Relaxed structures from a DFT study of Ni at the coincidence interface of Rh(111) with Si-terminated 3C-SiC(111)

They can include metastable forms and reference structures, such as a clean host or a free molecule. Learned potentials proposed many of the starting structures, and made any amorphous part.

A slab (C36NiRh84Si36, net moment 6 μB), relaxed in r2SCAN with the first 30 atoms held:
157
Lattice="8.0618 4.6545 0 -8.0618 4.6545 0 0 0 36.14" pbc="T T F"
Si -5.377 3.107 14.035
Si -0.003 3.106 14.035
Si 5.372 3.107 14.035
Si -2.696 4.651 14.035
Si 2.679 4.651 14.035
Si 8.054 4.651 14.035
Si -5.374 6.2 14.035
Si 0 6.201 14.035
Si 5.375 6.201 14.035
C -4.483 4.653 14.525
C 0.892 4.653 14.525
C 6.267 4.653 14.525
C 0.892 1.55 14.658
C -1.795 3.102 14.677
C 3.579 3.101 14.677
C -1.795 6.204 14.658
C 3.579 6.204 14.658
C 0.892 7.756 14.677
Rh -3.145 2.312 16.517
Rh -0.436 2.327 16.517
Rh 2.23 2.311 16.517
Rh -7.179 4.664 16.517
Rh -1.804 4.665 16.517
Rh 3.57 4.665 16.517
Rh -3.123 6.982 16.517
Rh -0.457 6.966 16.517
Rh 2.251 6.982 16.517
Rh -4.483 4.653 16.585
Rh 0.892 4.653 16.585
Rh 6.267 4.653 16.585
Ni 3.579 3.101 5.089
Si 2.695 1.57 6.49
Si 0.008 3.1 6.481
Si 5.348 3.101 6.49
Si 2.696 4.633 6.49
Si -2.696 4.663 6.481
Si 8.059 4.653 6.503
Si -0.004 6.205 6.503
Si 5.364 6.194 6.481
Si 2.683 7.755 6.503
C 0.898 1.547 7.084
C -1.795 3.101 7.062
C 6.267 4.646 7.079
C -4.488 4.656 7.079
C 0.898 4.656 7.079
C -1.795 6.21 7.084
C 3.574 6.201 7.084
C 0.892 7.756 7.094
C 3.579 3.101 7.205
Si 0.894 1.55 8.996
Si -1.795 3.101 8.984
Si 3.579 3.101 9.047
Si -4.483 4.655 8.991
Si 0.894 4.653 8.991
Si 6.265 4.651 8.991
Si -1.796 6.206 8.996
Si 3.578 6.202 8.996
Si 0.892 7.756 9.002
C -0.901 1.548 9.6
C -3.587 3.104 9.6
C 1.78 3.104 9.623
C -6.271 4.653 9.609
C -0.897 4.652 9.6
C 4.481 4.658 9.623
C -3.585 6.196 9.623
C 1.787 6.201 9.609
C -0.902 7.758 9.609
Si -0.901 1.548 11.508
Si -3.587 3.103 11.507
Si 1.782 3.103 11.519
Si -6.271 4.654 11.512
Si -0.897 4.652 11.508
Si 4.48 4.657 11.519
Si -3.585 6.198 11.519
Si 1.787 6.201 11.512
Si -0.902 7.758 11.511
C -2.694 1.563 12.123
C 2.679 1.56 12.123
C -0.013 3.092 12.123
C -2.678 4.649 12.123
C -8.055 4.652 12.119
C 2.695 4.652 12.123
C -0.009 6.214 12.119
C -2.697 7.746 12.123
C 2.678 7.747 12.119
Rh 0.89 1.548 18.67
Rh -1.801 1.562 18.736
Rh -5.837 3.867 18.736
Rh -3.127 3.872 18.736
Rh -0.462 3.867 18.735
Rh 2.247 3.872 18.736
Rh 4.912 3.867 18.735
Rh -4.488 6.217 18.736
Rh -1.797 6.203 18.67
Rh 0.887 6.217 18.736
Rh 3.577 6.203 18.67
Rh -0.44 8.526 18.736
Rh -0.454 0.773 20.903
Rh -4.486 3.097 20.903
Rh -1.798 3.099 20.933
Rh 0.889 3.097 20.903
Rh 3.576 3.099 20.933
Rh -5.831 5.427 20.904
Rh -3.142 5.427 20.903
Rh -0.457 5.426 20.904
Rh 2.233 5.427 20.903
Rh 4.917 5.427 20.904
Rh -1.799 7.752 20.903
Rh 0.889 7.754 20.933
Rh -3.145 2.324 23.107
Rh -0.455 2.321 23.107
Rh 2.229 2.323 23.107
Rh -7.172 4.652 23.107
Rh -4.487 4.65 23.11
Rh -1.798 4.652 23.107
Rh 0.888 4.65 23.11
Rh 3.577 4.652 23.107
Rh 6.262 4.65 23.11
Rh -3.142 6.975 23.107
Rh -0.458 6.978 23.107
Rh 2.232 6.975 23.107
Rh -1.8 1.546 25.315
Rh 0.887 1.547 25.309
Rh -5.831 3.874 25.314
Rh -3.145 3.874 25.315
Rh -0.457 3.874 25.314
Rh 2.229 3.873 25.315
Rh 4.917 3.874 25.314
Rh -4.488 6.2 25.315
Rh -1.8 6.201 25.309
Rh 0.887 6.2 25.315
Rh 3.574 6.201 25.309
Rh -0.458 8.528 25.315
Rh -0.455 0.771 27.492
Rh -4.488 3.098 27.492
Rh -1.8 3.098 27.493
Rh 0.887 3.098 27.492
Rh 3.574 3.098 27.493
Rh -5.831 5.426 27.492
Rh -3.142 5.426 27.492
Rh -0.457 5.426 27.492
Rh 2.232 5.426 27.492
Rh 4.918 5.426 27.492
Rh -1.8 7.752 27.492
Rh 0.887 7.753 27.493
Rh -3.147 2.32 29.645
Rh -0.458 2.32 29.645
Rh 2.227 2.32 29.645
Rh -7.178 4.65 29.645
Rh -4.49 4.648 29.645
Rh -1.803 4.649 29.645
Rh 0.885 4.648 29.645
Rh 3.571 4.65 29.645
Rh 6.259 4.648 29.645
Rh -3.145 6.975 29.645
Rh -0.46 6.974 29.645
Rh 2.229 6.975 29.645
